DFT results

monoclinic Bi2Ti5 in C2/m, #12 by DFT (r2SCAN) -> theoretical electronic band gap 0.00 eV
LaPrO2Br2 in P4mm by hybrid DFT (HSE06) (remark: 4f levels left out) -> theoretical electronic band gap 5.32 eV
rhombohedral Ga4CdAs4S in R3m, #160 by GW (G0W0@r²SCAN) -> theoretical electronic band gap 1.33 eV
rhombohedral IrCsTe2 in R3m, #160 by hybrid DFT (HSE06) -> theoretical electronic band gap 1.63 eV
rhombohedral Al4Pt3Rh in R3, #146 by DFT (r2SCAN) -> theoretical electronic band gap 0.00 eV
trigonal LaF3 by hybrid DFT (HSE06) -> theoretical electronic band gap 9.78 eV [experiment: band gap = 9.7 eV]
TlCrS2 in R3m by hybrid DFT (HSE06) -> theoretical electronic band gap 0.40 eV
rhombohedral CeTlTeS in R3m, #160 by r²SCAN+rVV10 -> theoretical electronic band gap 0.87 eV
monoclinic PbCs2TeSe in P21/m, #11 by r²SCAN+rVV10 -> theoretical electronic band gap 1.34 eV
rhombohedral ordered Mg0.25Hg0.75Cl2 in R-3m, #166 by hybrid DFT (HSE06) -> theoretical electronic band gap 3.39 eV
tetragonal AuFeTi2 in P4/mmm, #123 by DFT (r2SCAN) -> theoretical electronic band gap 0.00 eV
trigonal PuAcBaO6 in P-31c, #163 by DFT (r2SCAN) -> theoretical electronic band gap 2.06 eV
Ag2HgSiTe2Se2 in Fmm2 by hybrid DFT (HSE06) -> theoretical electronic band gap 0.64 eV
Ba8AuSb5 in I-4 by hybrid DFT (HSE06) -> theoretical electronic band gap 1.17 eV
triclinic U3O10H2 in P-1, #2 by hybrid DFT (HSE06) -> theoretical electronic band gap 4.03 eV
tetragonal ZnCuTi6 in P4/mmm, #123 by DFT (r2SCAN) -> theoretical electronic band gap 0.00 eV
orthorhombic Mg3Sc13 in Amm2, #38 by DFT (r2SCAN) -> theoretical electronic band gap 0.00 eV
monoclinic OsNiLi4O6 in C2, #5 by r²SCAN+U -> theoretical electronic band gap 0.05 eV
Co2PdPt in Cmmm by DFT (r2SCAN) -> theoretical electronic band gap 0.00 eV
triclinic C15H14N2O2 in P-1, #2 by hybrid DFT (HSE06) -> theoretical electronic band gap 4.43 eV
triclinic C23H27N3O3S in P1, #1 by hybrid DFT (HSE06) -> theoretical electronic band gap 2.06 eV
TbAgSe2 in I41md by DFT (r2SCAN) (remark: 4f levels left out) -> theoretical electronic band gap 0.99 eV
triclinic C16H15N3O5 in P-1, #2 by hybrid DFT (HSE06) -> theoretical electronic band gap 2.61 eV
orthorhombic Rh3Co3W2 in Amm2, #38 by DFT (r2SCAN) -> theoretical electronic band gap 0.00 eV
orthorhombic ordered Mg0.5Zn0.5S in Pna21, #33 by hybrid DFT (HSE06) -> theoretical electronic band gap 4.03 eV
monoclinic MgCa2SrBr8 in P2/m, #10 by hybrid DFT (HSE06) -> theoretical electronic band gap 5.31 eV
monoclinic Co2As2O7 in Cm, #8 by r²SCAN+U -> theoretical electronic band gap 2.89 eV
monoclinic Sn2Pd2Mg3 in C2/m, #12 by DFT (r2SCAN) -> theoretical electronic band gap 0.00 eV
triclinic (NH4)2Nd2(CO3)(C2O4)3·2H2O in P-1, #2 by r²SCAN+rVV10 (remark: 4f levels left out) -> theoretical electronic band gap 3.57 eV
Rb3KI4 in P2/c by r²SCAN+rVV10 -> theoretical electronic band gap 4.45 eV
orthorhombic Fe3Sb2O4Br4 in Cmce, #64 by hybrid DFT (HSE06) -> theoretical electronic band gap 2.77 eV
tetragonal Pd3Ni in P4/mmm, #123 by hybrid DFT (HSE06) -> theoretical electronic band gap 0.00 eV